First-principles data

a layer of atomic F on the Al/Sc-terminated Al3Sc(111) surface, 4.6 F atoms/nm² / r2SCAN+rVV10 on rescaled rev-vdW-DF2 geometries (remark: the same calculation in rev-vdW-DF2 missed its lab check on pure metals) / mean adsorption energy per F atom (F taken from gaseous HF minus ½ H2, negative if exothermic) -1.94 eV